{"compound": "monoclinic zirconia", "system": "As-on-O substitution, O site in a shell of 4 Zr, mean radius 2.21 Å, charge states +4 and +3 with net moments of 1 μB and 0 μB respectively", "method": "r²SCAN", "remark": "it has rearranged away from the named sites; one charge is never the lowest (negative U); such barriers missed their lab check, and real ones can be far lower", "classical barrier for electron capture at charge state +4 (configuration-coordinate diagram) [eV]": 1.81, "electron capture barrier from Marcus theory (initial charge state +4) [eV]": 1.81}
{"compound": "monoclinic gallium oxide", "system": "H in an interstitial position adjacent to a Ca-on-Ga substitution, Ga site in a shell of 6 O, mean radius 2.00 Å, charge states +1 and 0 with net moments of 1 μB and 0 μB respectively", "method": "HISS", "remark": "such barriers missed their lab check, and real ones can be far lower", "classical barrier for electron capture at charge state +1 (configuration-coordinate diagram) [eV]": 1.25, "electron capture barrier from Marcus theory (initial charge state +1) [eV]": 1.45}
{"compound": "magnesium oxide", "system": "Pd-on-Mg substitution, N↑ − N↓ equivalent to 1 μB at q = +1 and 2 μB at q = 0", "method": "HSE06", "remark": "such barriers missed their lab check, and real ones can be far lower", "classical barrier for electron capture at charge state +1 (configuration-coordinate diagram) [eV]": 1.09, "electron capture barrier from Marcus theory (initial charge state +1) [eV]": 1.35, "activation barrier for capture of a hole at charge 0, Marcus model [eV]": 0.10}
{"compound": "cadmium telluride", "system": "Os-on-Cd substitution, N↑ − N↓ equivalent to 2 μB at q = 0 and 3 μB at q = -1", "method": "HISS", "remark": "the spin is unsure; a lower electronic state was found; such barriers missed their lab check, and real ones can be far lower", "classical barrier for electron capture at charge state 0 (configuration-coordinate diagram) [eV]": 0.03, "electron capture barrier from Marcus theory (initial charge state 0) [eV]": 0.03, "activation barrier for capture of a hole at charge -1, Marcus model [eV]": 1.63}
{"compound": "bixbyite yttrium oxide", "system": "Ni-on-Y substitution, at the Y site with 6 O neighbors (average distance 2.28 Å), spin moment 1 μB in the +2 charge state and 0 μB in the +1 charge state, with the +2 charge state in a metastable structure", "method": "HSE06", "remark": "the same atoms are lower as another defect; the host also self-traps holes; such barriers missed their lab check, and real ones can be far lower", "classical h⁺ capture barrier (CCD curve crossing, q_initial = +1) [eV]": 0.16}
{"compound": "rutile tin dioxide", "system": "Si-on-Sn substitution, N↑ − N↓ equivalent to 1 μB at q = +1 and 0 μB at q = 0", "method": "DD-r2SCAN", "remark": "the carrier changes its orbital on the way; from an extrapolated curve; such barriers missed their lab check, and real ones can be far lower", "classical h⁺ capture barrier (CCD curve crossing, q_initial = 0) [eV]": 0.01}
{"compound": "2H-tungsten diselenide", "space_group": "P63/mmc", "system": "Cl-on-Se substitution, N↑ − N↓ equivalent to 0 μB at q = +1 and 1 μB at q = 0", "method": "HSE06", "remark": "from an extrapolated curve; such barriers missed their lab check, and real ones can be far lower", "classical barrier for electron capture at charge state +1 (configuration-coordinate diagram) [eV]": 0.00}
{"compound": "silicon", "system": "Te on a lattice site adjacent to In on a lattice site, N↑ − N↓ equivalent to 0 μB at q = +1 and 1 μB at q = 0", "method": "HISS", "remark": "depends on the cell's size; from an extrapolated curve; such barriers missed their lab check, and real ones can be far lower", "classical barrier for electron capture at charge state +1 (configuration-coordinate diagram) [eV]": 0.03}
{"compound": "germanium", "system": "C on a lattice site adjacent to C on a lattice site, N↑ − N↓ equivalent to 1 μB at q = -1 and 0 μB at q = -2", "method": "HISS", "remark": "the spin is unsure; the pair isn't bound at some charges; from an extrapolated curve; such barriers missed their lab check, and real ones can be far lower", "classical h⁺ capture barrier (CCD curve crossing, q_initial = -2) [eV]": 1.02}
{"compound": "HZO", "space_group": "Pc", "system": "C-on-O substitution, on the O sublattice with 2 Hf and 2 Zr neighbours, average bond length 2.19 Å, total magnetization 0 μB for q = +2 and 1 μB for q = +1, in a metastable structure at q = +2", "method": "HISS", "remark": "one charge is never the lowest (negative U); the host also self-traps holes; such barriers missed their lab check, and real ones can be far lower", "classical h⁺ capture barrier (CCD curve crossing, q_initial = +1) [eV]": 0.68, "activation barrier for capture of a hole at charge +1, Marcus model [eV]": 0.55}
{"compound": "3C-silicon carbide", "space_group": "F-43m", "system": "Au-on-Si substitution, N↑ − N↓ equivalent to 3 μB at q = 0 and 2 μB at q = -1", "method": "DD-r2SCAN", "remark": "the spin is unsure; from an extrapolated curve; such barriers missed their lab check, and real ones can be far lower", "classical barrier for electron capture at charge state 0 (configuration-coordinate diagram) [eV]": 0.32, "classical h⁺ capture barrier (CCD curve crossing, q_initial = -1) [eV]": 2.49}
{"compound": "carbon", "space_group": "Fd-3m", "system": "Y on a lattice site, N↑ − N↓ equivalent to 1 μB at q = +2 and 0 μB at q = +1", "method": "DD-r2SCAN", "remark": "may be a broken-symmetry spin state; the spin is unsure; the carrier changes its orbital on the way; from an extrapolated curve; such barriers missed their lab check, and real ones can be far lower", "classical h⁺ capture barrier (CCD curve crossing, q_initial = +1) [eV]": 0.00}
{"compound": "α-Al2O3", "space_group": "R-3c", "system": "vanadium (V, which isn't a vacancy) on Al's site, net spin 2 μB at charge 0 and 3 μB at charge -1", "method": "HSE06", "remark": "such barriers missed their lab check, and real ones can be far lower", "classical barrier for electron capture at charge state 0 (configuration-coordinate diagram) [eV]": 0.77, "electron capture barrier from Marcus theory (initial charge state 0) [eV]": 0.75}
{"compound": "α-quartz silica", "system": "vacancy on the O sublattice adjacent to a Ge-on-Si substitution, net spin moment: 1 μB for charge +1, 0 μB for charge 0, metastable defect configuration for charge 0", "method": "DD-r2SCAN", "remark": "one charge is never the lowest (negative U); from an extrapolated curve; such barriers missed their lab check, and real ones can be far lower", "classical barrier for electron capture at charge state +1 (configuration-coordinate diagram) [eV]": 1.99}
{"compound": "IGZO", "space_group": "P2/m", "system": "F in an interstitial position adjacent to a Li-on-Zn substitution, ordered cation arrangement, net magnetization 1 μB (q = -1), 0 μB (q = -2)", "method": "DD-r2SCAN", "remark": "the pair isn't bound at some charges; such barriers missed their lab check, and real ones can be far lower", "classical barrier for electron capture at charge state -1 (configuration-coordinate diagram) [eV]": 0.02, "electron capture barrier from Marcus theory (initial charge state -1) [eV]": 0.05, "activation barrier for capture of a hole at charge -2, Marcus model [eV]": 0.09}
{"compound": "bixbyite indium oxide", "space_group": "Ia-3", "system": "vacancy on the In sublattice adjacent to a Ga-on-In substitution, In sites with 6 O ligands, mean bond length 2.19 Å, and 6 O ligands, mean bond length 2.19 Å, net spin moment 0 μB when the charge is -1 and 1 μB when it is -2, metastable geometry at charge -1", "method": "r²SCAN", "remark": "a lower electronic state was found; one charge is never the lowest (negative U); one vibration describes it poorly; the host also self-traps holes; such barriers missed their lab check, and real ones can be far lower", "classical h⁺ capture barrier (CCD curve crossing, q_initial = -2) [eV]": 0.00}
{"compound": "indium phosphide", "system": "Rh-on-In substitution, N↑ − N↓ equivalent to 0 μB at q = +2 and 1 μB at q = +1", "method": "DD-r2SCAN", "remark": "from an extrapolated curve; such barriers missed their lab check, and real ones can be far lower", "classical barrier for electron capture at charge state +2 (configuration-coordinate diagram) [eV]": 1.57}
{"compound": "zinc-blende ZnS", "space_group": "F-43m", "system": "Pb on Zn's site, net spin 1 μB at charge +1 and 0 μB at charge 0", "method": "r²SCAN", "remark": "such barriers missed their lab check, and real ones can be far lower", "classical barrier for electron capture at charge state +1 (configuration-coordinate diagram) [eV]": 1.38, "electron capture barrier from Marcus theory (initial charge state +1) [eV]": 1.81, "classical h⁺ capture barrier (CCD curve crossing, q_initial = 0) [eV]": 0.10, "activation barrier for capture of a hole at charge 0, Marcus model [eV]": 0.07}
{"compound": "gallium arsenide", "system": "vacancy on the Ga sublattice adjacent to a Zn-on-Ga substitution, N↑ − N↓ equivalent to 2 μB at q = 0 and 1 μB at q = -1", "method": "HISS", "remark": "the same atoms are lower as another defect; it has rearranged away from the named sites; one vibration describes it poorly; from an extrapolated curve; such barriers missed their lab check, and real ones can be far lower", "classical h⁺ capture barrier (CCD curve crossing, q_initial = -1) [eV]": 0.07}
{"compound": "rhombohedral perovskite lanthanum aluminate", "system": "vanadium-on-Al substitution, N↑ − N↓ equivalent to 1 μB at q = +1 and 2 μB at q = 0", "method": "HSE06", "remark": "from an extrapolated curve; such barriers missed their lab check, and real ones can be far lower", "classical h⁺ capture barrier (CCD curve crossing, q_initial = 0) [eV]": 0.77}
{"compound": "gallium phosphide", "system": "interstitial Ga, net spin moment: 1 μB for charge +2, 0 μB for charge +1, metastable defect configuration for charge +1", "method": "HISS", "remark": "such barriers missed their lab check, and real ones can be far lower", "classical h⁺ capture barrier (CCD curve crossing, q_initial = +1) [eV]": 0.77, "activation barrier for capture of a hole at charge +1, Marcus model [eV]": 0.94}
{"compound": "monoclinic hafnium oxide", "space_group": "P21/c", "system": "H in an interstitial position adjacent to a Sn-on-Hf substitution, net spin moment: 1 μB for charge 0, 0 μB for charge -1, metastable defect configuration for charge -1", "method": "HSE06", "remark": "one charge is never the lowest (negative U); such barriers missed their lab check, and real ones can be far lower", "classical barrier for electron capture at charge state 0 (configuration-coordinate diagram) [eV]": 0.08, "electron capture barrier from Marcus theory (initial charge state 0) [eV]": 0.06}
{"compound": "rutile (titanium dioxide)", "system": "Tc-on-Ti substitution, N↑ − N↓ equivalent to 0 μB at q = +3 and 1 μB at q = +2", "method": "HSE06", "remark": "depends on the cell's size; such barriers missed their lab check, and real ones can be far lower", "classical barrier for electron capture at charge state +3 (configuration-coordinate diagram) [eV]": 0.59, "electron capture barrier from Marcus theory (initial charge state +3) [eV]": 0.59}
{"compound": "beta-silicon nitride", "system": "H in an interstitial position adjacent to an O-on-N substitution, at the N site with 3 Si neighbors (average distance 1.73 Å), spin moment 1 μB in the -1 charge state and 0 μB in the -2 charge state, with the -2 charge state in a metastable structure", "method": "HISS", "remark": "one charge is never the lowest (negative U); a lower electronic state was found; the pair isn't bound at some charges; such barriers missed their lab check, and real ones can be far lower", "classical barrier for electron capture at charge state -1 (configuration-coordinate diagram) [eV]": 0.28, "electron capture barrier from Marcus theory (initial charge state -1) [eV]": 0.25, "activation barrier for capture of a hole at charge -2, Marcus model [eV]": 2.17}
{"compound": "hexagonal lanthanum oxide", "space_group": "P-3m1", "system": "Sn-on-La substitution, N↑ − N↓ equivalent to 1 μB at q = -2 and 0 μB at q = -3", "method": "DD-r2SCAN", "remark": "one charge is never the lowest (negative U); the same atoms are lower as another defect; such barriers missed their lab check, and real ones can be far lower", "classical barrier for electron capture at charge state -2 (configuration-coordinate diagram) [eV]": 0.02, "electron capture barrier from Marcus theory (initial charge state -2) [eV]": 0.02}
{"compound": "wurtzite beryllium oxide", "system": "F-on-O substitution, N↑ − N↓ equivalent to 1 μB at q = 0 and 0 μB at q = -1", "method": "DD-r2SCAN", "remark": "one charge is never the lowest (negative U); such barriers missed their lab check, and real ones can be far lower", "classical barrier for electron capture at charge state 0 (configuration-coordinate diagram) [eV]": 0.14, "electron capture barrier from Marcus theory (initial charge state 0) [eV]": 0.03}
{"compound": "aluminum nitride", "system": "vacancy on the N sublattice adjacent to a Ca-on-Al substitution, N↑ − N↓ equivalent to 0 μB at q = 0 and 1 μB at q = -1", "method": "HSE06", "remark": "from an extrapolated curve; such barriers missed their lab check, and real ones can be far lower", "classical barrier for electron capture at charge state 0 (configuration-coordinate diagram) [eV]": 0.01}
{"compound": "α-quartz germanium dioxide", "space_group": "P3121", "system": "F-on-O substitution, N↑ − N↓ equivalent to 0 μB at q = +1 and 1 μB at q = 0", "method": "r²SCAN", "remark": "one charge is never the lowest (negative U); one vibration describes it poorly; from an extrapolated curve; such barriers missed their lab check, and real ones can be far lower", "classical barrier for electron capture at charge state +1 (configuration-coordinate diagram) [eV]": 0.26, "electron capture barrier from Marcus theory (initial charge state +1) [eV]": 0.26, "activation barrier for capture of a hole at charge 0, Marcus model [eV]": 0.40}
{"compound": "gallium nitride", "system": "vacancy on the Ga sublattice adjacent to a Be-on-Ga substitution, N↑ − N↓ equivalent to 2 μB at q = 0 and 3 μB at q = -1", "method": "r²SCAN", "remark": "the same atoms are lower as another defect; may be a broken-symmetry spin state; the spin is unsure; such barriers missed their lab check, and real ones can be far lower", "classical barrier for electron capture at charge state 0 (configuration-coordinate diagram) [eV]": 2.41, "electron capture barrier from Marcus theory (initial charge state 0) [eV]": 1.97, "activation barrier for capture of a hole at charge -1, Marcus model [eV]": 0.01}